Formula, Case, Functional, Remark, Result
gas-phase reaction AsH2(OMe) → AsH + MeOH, -, CCSD(T)//PBE0-D3(BJ), not checked against measurements, enthalpy change of the reaction at 298 K 128.8 kJ/mol
gas-phase electron-impact dissociative ionization As(O)H + e⁻ → O⁺ + AsH + 2e⁻, -, B2GP-PLYP-D3(BJ)//ωB97X-D3(BJ), not checked against measurements, thermochemical onset at 0 K 18.26 eV
a-Al₂O₃ on a-InGaZn₄O₇, O atom (bonded to 3 Al at 1.81 to 2.02 Å; 4.3 Å from the defect's centre; 5.2 Å into the amorphous Al2O3 from the interface) at an O vacancy (charge +2; 5.1 Å into the amorphous Al2O3 from the interface) in a stack, r2SCAN ΔSCF on HSE06 geometries, atoms' shifts narrowly missed their lab check; one small model of the interface; includes a wider rearrangement of the stack, "ΔBE (O 1s, same atom, with defect minus without) 0.74 eV"
alpha-alumina, "Ge at the Al position (Ge_Al), charge 0, spin 1/2, about C3 symmetry, nucleus: O with 4 Al at 1.84 to 1.99 Å, 4.18 Å from the atom with the most spin, mean of 3 alike", HSE06, this charge is never the stable one, integrated p spin density inside the atomic PAW sphere 0.003 electrons
the reaction CH2C(O)NC* → CHC(O)NC* + H* on Ru(10-15), -, optB88-vdW//rev-vdW-DF2, the same calculation in rev-vdW-DF2 missed its lab check, transition-state energy relative to the adsorbed reactant 0.91 eV
amorphous oxide with a metal composition of In:Ga:Zn = 4:1:1, "Ga atom (bonded to 5 O at 1.85 to 2.05 Å), quenched structure 4, no defects", HSE06 on r2SCAN geometries, "such values missed their lab check; a learned potential made the glass; the sign means little, as η is near 1", ⁷¹Ga quadrupolar coupling constant C_Q 14.5 MHz
low-density non-crystalline InGaZnO₄ (mass density 5.53 g/cm³), "In atom (bonded to 5 O; to 6 O without the defect; 2.52 Å from the defect) at an O vacancy (charge +2; the missing O was bonded to 1 In, 2 Ga and 1 Zn; nearest metals Ga at 2.1 Å, Ga at 2.2 Å, In at 2.5 Å, Zn at 2.8 Å and Ga at 3.7 Å)", HSE06 on r2SCAN geometries, "such values missed their lab check, which had only other elements; a learned potential made the glass", ¹¹⁵In quadrupolar coupling constant C_Q 328 MHz
short-circuited TiC(111)/Hf₀.₅Zr₀.₅O₂(001)/TiC(111) capacitor with a polar Pca2_1 film and Ti-terminated electrodes, "8 cation planes thick, ordered alloy, rock-salt TiC strained to fit the film, abrupt single-domain model, polarization counted from cubic fluorite, planes counted from the interface that the polarization points away from", r2SCAN+rVV10, not checked against measurements; the film became distorted at an interface, layer-resolved out-of-plane cation–anion polar shift (cation layer 2) 0.26 angstrom; layer-resolved out-of-plane cation–anion polar shift (cation layer 3) 0.26 angstrom; layer-resolved out-of-plane cation–anion polar shift (cation layer 4) 0.27 angstrom; layer-resolved out-of-plane cation–anion polar shift (cation layer 5) 0.27 angstrom; layer-resolved out-of-plane cation–anion polar shift (cation layer 6) 0.26 angstrom; layer-resolved out-of-plane cation–anion polar shift (cation layer 7) 0.18 angstrom
amorphous HfO2 and amorphous SiO2 between TiN(001) electrodes with 1.7 more O per nm², "interstitial O (3.2 Å into the electrode from the electrode's outer plane against the amorphous HfO2; nearest its centre are O at 0.0 Å, Ti at 1.9 Å and Ti at 1.9 Å) in a stack", PBEsol on r2SCAN geometries, atoms' shifts narrowly missed their lab check; one small model of the interface, defect-induced initial-state Ti 2p core-level shift for one atom 3.5 Å from the defect center 0.04 eV
amorphous SiO₂ surface bearing 4.1 OH per square nanometre, "etch step (*O)2SiF2 + HCl(g) → (*O)SiClF2 + *OH (HCl breaking the Si-O back bond), bonded neighbors of one Si in the initial state: F (1.58 Å), F (1.58 Å), O (1.59 Å), O (1.61 Å), lateral cell area 1.45 nm²", r2SCAN+rVV10, "not checked against measurements; one patch of a glass that a learned potential made; one site of one small amorphous model; the reference surface relaxed to a lower form; the surface is metastable, as it has a lower form", "pre-reaction adsorption energy, negative for a bound state -0.34 eV; ΔE from the separated reactants to the product 0.26 eV; reaction energy from the separated reactants to the product, at the best site found 0.02 eV"
GeO₂ model cluster Ge(OH)F₂-OGe(OH)₃ at the first transition state of its germanium–oxygen bond cleavage by HF in aqueous medium, "3 further explicit waters, etchant at 1 mol/L, associative path; at this point: Ge-F forms and H transfer", ωB97M-V/SMD//B3LYP-D4, -, WBI of the Ge–O bond to the leaving group 0.80; IAO atomic charge at the Ge centre 1.89 e; intrinsic atomic orbital (IAO) charge of the departing oxygen -0.92 e; Ge-F Wiberg bond order (forming bond) 0.08
bare TiN(100), "Ti atom (bonded to 4 Cl, and to N of the surface) of intact adsorbed TiCl4, coverage 0.86 per nm²", r2SCAN ΔSCF on r2SCAN+rVV10 geometries, not checked against measurements; less sure for a transition metal in a compound, "titanium 2p3/2 core-electron binding energy shift (ΔCEBE) from Ti bonded to 4 Cl in gaseous TiCl₄, after addition of the work function of the surface without adsorbate -7.41 eV; initial-state component of the Ti 2p3/2 XPS chemical shift with respect to Ti coordinated by 4 Cl in gaseous TiCl₄, after addition of the adsorbate-free substrate's work function -3.48 eV; core-hole screening part of ΔEB(Ti 2p3/2) relative to Ti coordinated by 4 Cl in TiCl₄(g), with the adsorbate-free work function Φ added -3.93 eV"
gas-phase reaction BH2(vinyl) → BH2 + vinyl, -, PBE0-D3(BJ), -, reactant B-C distance to the leaving group 1.534 angstrom; overall Wiberg-Mayer bond order between the leaving ligand and the rest of the complex 1.11; relaxed stretching force constant of the bond being broken 435 N/m; sum of Bader atomic charges over the leaving ligand in the reactant -0.66 e; vertical electronic dissociation energy (unrelaxed fragments) 530 kJ/mol
beta-silicon nitride, "Ta at the Si position (Ta_Si), lowest-energy configuration for each charge state", r2SCAN, not checked against measurements, "minimum eigenvalue of the elastic dipole tensor P(q = +1), electron chemical potential at the VBM (positive for a defect that expands the host) 10.3 eV; P2 (principal elastic dipole components ordered P1 ≤ P2 ≤ P3, positive = expansive), q = +1, EF = E_VBM 16.0 eV; maximum principal elastic dipole, charge +1, EF − E_VBM = 0 (positive for expansion) 18.3 eV"
Cl substituting for N in an isolated β-ZrNCl monolayer, -, HSE06, depends on the cell's size; such values missed their lab check, trap level Et − Ev (2+/+) 1.91 eV; trap depth Ec − Et (2+/+) 0.98 eV; (+2/+1) charge transition level relative to the vacuum level -5.52 eV
"bare 2×1-reconstructed diamond(100), dimers symmetric, following oxygen adsorption to 1.0 × 10¹⁴ cm⁻²", "reaction H2O(g) → O(surface) + H2(g), cell area 1.01 nm²", RPBE//r2SCAN+rVV10, r2SCAN+rVV10 missed its lab check on metals; r2SCAN+rVV10's magnetism here may be an artefact, "cumulative average reaction energy up to this coverage, starting from zero 0.46 eV"
4H-silicon carbide, "Mg at the Si position (Mg_Si), 4H polytype, charge 0, spin 1, on the quasi-cubic site of Si, about Cs symmetry, nucleus: Si with 4 C at 1.85 to 1.89 Å, 1.85 Å from the atom with the most spin, mean of 2 alike", HSE06, -, net spin within the atom's Voronoi cell 0.003 electrons; Ns↑ − Ns↓ in the atom's PAW sphere -0.003 electrons; integrated p spin density inside the atomic PAW sphere -0.005 electrons; d-projected spin magnetization within the atom's PAW sphere 0.009 electrons
fourth transition state in the aqueous cleavage of the Si-O bond of Si(OH)3-OSiH3 (a cluster model of SiO2) by HF with acetic acid, "3 further explicit waters, etchant at 1 mol/L, its parts already together, associative path; at this point: Si-O breaks", B3LYP-D4/C-PCM, -, distance between the central Si and the leaving O 2.297 angstrom; magnitude of the imaginary wavenumber 122 cm⁻¹
"hydroxylated monoclinic HfO₂(-111) surface (2.3 terminal OH/nm², 2.3 bridging OH/nm²)", "C atom (bonded to 3 H and Al; C-Al 1.98 Å) of intact adsorbed AlMe2Cl, θ = 0.76 nm⁻²", r2SCAN ΔSCF on r2SCAN+rVV10 geometries, not checked against measurements, C 1s binding energy shift relative to C bonded to 3 H and Al in gas-phase AlMe2Cl -1.58 eV; initial-state part of the C 1s shift (relative to C bonded to 3 H and Al in gaseous AlMe2Cl) -0.23 eV; final-state (screening) part of the C 1s shift (relative to C bonded to 3 H and Al in gaseous AlMe2Cl) -1.35 eV
B_Si defect 3.5 Å beneath the Ni-terminated (100) surface of δ-Ni₂Si, "shortest axis b, longest axis c", RPBE on rescaled rev-vdW-DF2 geometries, the same calculation in rev-vdW-DF2 missed its lab check on pure metals; the clean slab may be magnetic, "ΔE_sub (B from BH₃(g) − 3/2 H₂(g), Si to Si(s)) 0.43 eV"
pristine Cu(111), "inhibitor layer of 1,2,4-triazole (bound by triazole → C2H2N3* + ½ H2), 1.48 nm² surface unit cell, packing density 0.7 molecules/nm²", r2SCAN+rVV10, -, "average length of the N–Cu bonds anchoring the molecules to the surface 1.95 angstrom; mean Q_Bader of a molecule's largest adsorbed fragment -0.57 e; change in cell dipole moment relative to the uninhibited surface, positive with the positive end outward -0.11 e Å"
Al(CH₃) on Al-terminated Al₃Ti(110), -, optB88-vdW//rev-vdW-DF2, the same calculation in rev-vdW-DF2 missed its lab check, "formation energy relative to Al(s), CH₄(g) and H₂(g) -0.05 eV"
gaseous Si(CH2tBu)F3, name: trifluoro(neopentyl)silane, binary-encounter-Bethe (BEB) theory on Hartree-Fock orbitals with an ωB97M-V threshold, not checked against measurements, total cross section for ionization by electron impact at 12 eV 0.0687 Å²; total cross section for ionization by electron impact at 15 eV 0.795 Å²; total cross section for ionization by electron impact at 20 eV 3.67 Å²; total cross section for ionization by electron impact at 30 eV 9.41 Å²; total cross section for ionization by electron impact at 50 eV 15.0 Å²; total cross section for ionization by electron impact at 70 eV 16.7 Å²
"native oxide of molybdenum, modeled as amorphous MoO₃ with 4.1 OH per nm²", "reaction Mo(CO)6 → Mo(CO)5* + CO, supercell area of 1.46 nm²", HSE06-D3(BJ)//r2SCAN+rVV10, not checked against measurements; one patch of a glass that a learned potential made, reaction energy between isolated reactants and isolated products 0.46 eV
"single Sn atom on S-deficient freestanding monolayer 1T-HfS₂, one S atom removed from the top surface", -, RPBE on r2SCAN+rVV10 geometries, the same calculation in r2SCAN+rVV10 missed its lab check, depth of the deepest binding site below the free-atom energy (positive if bound) 2.36 eV; transition-state energy for penetration relative to the free atom 1.53 eV; energy of the lowest-energy site referenced to the adatom on the pristine sheet -0.76 eV; energy of the penetration transition state referenced to the adatom on the pristine sheet 3.13 eV
gas-phase addition reaction of RuO₄ with SiH₄ giving RuO₂(SiH₃O)(OH), -, ωB97X-D3(BJ), -, Hirshfeld charge of the ruthenium atom in the product 0.91 e; Hirshfeld charge of the silicon atom in the product 0.38 e
single iridium adatom on iridium (111) with silicon on a quarter of the top-layer lattice sites, -, transition-state theory on r2SCAN+rVV10, "not checked against measurements; probably depends on the cell's size; the program warned about an electronic state; the added element's arrangement is assumed; the prefactor is assumed, and may be tenfold off", Γex per path for adatom exchange with a surface atom at 25 °C 1.5e+08 s⁻¹; Γex per path for adatom exchange with a surface atom at 100 °C 1.6e+09 s⁻¹; Γex per path for adatom exchange with a surface atom at 250 °C 2.6e+10 s⁻¹; Γex per path for adatom exchange with a surface atom at 400 °C 1.3e+11 s⁻¹
*Rh(CH₂CHCH₂)₃ → *Rh(CH₂CHCH₂)₂(CH₂CHCH) + *H over Rh(111), -, harmonic transition-state theory on RPBE//rev-vdW-DF2, "it probably has a faster way to split; the reactant is unbound in this method, so this means little", decadic logarithm of the forward rate coefficient in s⁻¹ at 200 °C 5.6; decadic logarithm of the forward rate coefficient in s⁻¹ at 300 °C 6.9; decadic logarithm of the forward rate coefficient in s⁻¹ at 400 °C 7.8
"planar layered-hexagonal GaN, constrained flat", "epitaxial constraint: wurtzite-phase (0001), biaxial strain -3%", PBEsol, not checked against measurements, a-axis lattice parameter 3.087 angstrom; c lattice parameter 5.885 angstrom
interstitial H₂ in amorphous InGaZnO_x (In:Ga:Zn = 5:1:3), averaged over void-adjacent sites, DD-PBE0, a learned potential made the glass; not checked against measurements, lowest single-step barrier for H₂ → M–H + OH (q = 0) 0.44 eV; minimum Ea for one intersite jump of H₂ (q = 0) 1.21 eV
N occupying the oxygen site in amorphous 1:2:1 In-Ga-Zn oxide, "charge +1, as N bonded to an O, with O bonded to Ga at 1.94 Å, Zn at 2.16 Å, and N bonded to Ga at 1.96 Å, Ga at 2.04 Å, Ga at 2.06 Å", r2SCAN, a learned potential made the glass, R_O-N 1.521 angstrom; largest harmonic vibrational wavenumber with only the defect atoms free to move 767 cm⁻¹; net atomic charge of that O from Bader analysis -0.89 e; net atomic charge of that N from Bader analysis -0.92 e
zincblende Al₀.₆₇Sc₀.₃₃N with 6.25% Si and 2.08% charge-compensating vacancies on the cation sublattice, "fully relaxed, single Al₂₈Sc₁₆Si₃N₄₈ SQS", LDA, not checked against measurements, a-axis lattice parameter 4.488 angstrom